| formula | space group | case | method | remark | result |
|---|---|---|---|---|---|
| ZnInGaO4 | R3m | Pt on Zn's site | DD-RSH-CAM | - | shortest Pt–O bond length, q = +1 2.02 angstrom; Δr(Pt) from the lattice site, q = +1 0.31 angstrom; shortest Pt–O bond length, q = 0 2.02 angstrom; Δr(Pt) from the lattice site, q = 0 0.50 angstrom |
| α-aluminum(III) oxide | R-3c, No. 167 | point defect Pt_{Al} | DFT (r2SCAN) | - | shortest Pt–O bond length, q = -1 2.09 angstrom; Δr(Pt) from the lattice site, q = -1 0.11 angstrom; shortest Pt–O bond length, q = -3 1.96 angstrom; Δr(Pt) from the lattice site, q = -3 1.00 angstrom |
| anatase (titanium(IV) oxide) | - | point defect Pt_{i} | hybrid DFT (HSE06) | this charge state isn't settled | shortest Pt–O bond length, q = +5 1.88 angstrom; shortest Pt–O bond length, q = +4 1.96 angstrom; shortest Pt–O bond length, q = +2 2.01 angstrom |
| ZnO (zinc monoxide) | - | point defect Pt_{i} | DFT (r2SCAN) | - | shortest Pt–O bond length, q = +4 2.05 angstrom; shortest Pt–O bond length, q = +2 2.04 angstrom |
| sinoite (disilicon dinitride oxide) | - | point defect Pt_{Si} | DD-RSH-CAM | - | shortest Pt–O bond length, q = -1 1.95 angstrom; Δr(Pt) from the lattice site, q = -1 0.42 angstrom; shortest Pt–O bond length, q = -2 2.00 angstrom; Δr(Pt) from the lattice site, q = -2 0.53 angstrom; shortest Pt–N bond length, q = -3 2.03 angstrom; Δr(Pt) from the lattice site, q = -3 0.75 angstrom |
| ZrO2 | P42/nmc | Pt on Zr's site | DD-RSH-CAM | - | shortest Pt–O bond length, q = +3 1.93 angstrom; Δr(Pt) from the lattice site, q = +3 0.34 angstrom; shortest Pt–O bond length, q = 0 1.98 angstrom; Δr(Pt) from the lattice site, q = 0 0.43 angstrom; shortest Pt–O bond length, q = -2 1.96 angstrom; Δr(Pt) from the lattice site, q = -2 1.12 angstrom |
| rhombohedral lanthanum aluminium oxide | - | point defect Pt_{Al} | DFT (r2SCAN) | this charge state isn't settled | shortest Pt–O bond length, q = +3 1.94 angstrom; Δr(Pt) from the lattice site, q = +3 0.01 angstrom; shortest Pt–O bond length, q = +2 1.96 angstrom; Δr(Pt) from the lattice site, q = +2 0.00 angstrom; shortest Pt–O bond length, q = +1 1.99 angstrom; Δr(Pt) from the lattice site, q = +1 0.00 angstrom |
| β-gallium sesquioxide | - | point defect Pt_{Ga}, 4i site, CN = 6 (O), mean d = 2.00 Å | DD-RSH-CAM | - | shortest Pt–O bond length, q = 0 2.00 angstrom; Δr(Pt) from the lattice site, q = 0 0.07 angstrom; shortest Pt–O bond length, q = -1 2.00 angstrom; Δr(Pt) from the lattice site, q = -1 0.06 angstrom |
| MgO (magnesium monoxide) | - | point defect Pt_{Mg} | DD-RSH-CAM | - | shortest Pt–O bond length, q = -1 2.25 angstrom; Δr(Pt) from the lattice site, q = -1 0.00 angstrom; shortest Pt–O bond length, q = -2 2.01 angstrom; Δr(Pt) from the lattice site, q = -2 0.92 angstrom |
| bixbyite diindium trioxide | - | point defect Pt_{In}, site 8a, first coordination shell 6 × O, average site–O distance 2.18 Å | DD-RSH-CAM | this charge state isn't settled | shortest Pt–O bond length, q = +3 1.96 angstrom; Δr(Pt) from the lattice site, q = +3 0.11 angstrom; shortest Pt–O bond length, q = +1 2.02 angstrom; Δr(Pt) from the lattice site, q = +1 0.01 angstrom |